r²SCAN+U predicts that Ba8CoNb6O24 [P-3m1] has a width of the fully spin-polarized energy window below the VBM of 0.40 eV and a spin splitting between the conduction band edges of 0.24 eV.
r²SCAN+U predicts that PuNaCs2F6 [Fm-3m] has a width of the fully spin-polarized energy window below the VBM of 4.32 eV and a spin splitting between the conduction band edges of 0.98 eV.
r²SCAN+U predicts that Fe5O4F8 [Cmmm] has a width of the fully spin-polarized energy window below the VBM of 0.06 eV and a spin splitting between the conduction band edges of 1.30 eV.
r²SCAN+U gives CsNiPdF6 [C2] a width of the fully spin-polarized energy window below the VBM of 0.83 eV and a spin splitting between the conduction band edges of 0.50 eV.
r²SCAN+rVV10 gives PuYRb2Se4 [P2/m] a width of the fully spin-polarized energy window below the VBM of 1.22 eV and a spin splitting between the conduction band edges of 0.79 eV.
r²SCAN+rVV10 predicts that SnPaLi2Cl8 [P-1] has a width of the fully spin-polarized energy window below the VBM of 1.54 eV and a spin splitting between the conduction band edges of 0.31 eV.
r²SCAN+rVV10 predicts that EuRbBr3 [I4/mcm] has a width of the fully spin-polarized energy window below the VBM of 3.80 eV and a spin splitting between the conduction band edges of 0.10 eV.
r²SCAN+U gives RbNiAsF6 [P3] a width of the fully spin-polarized energy window below the VBM of 0.11 eV and a spin splitting between the conduction band edges of 0.79 eV.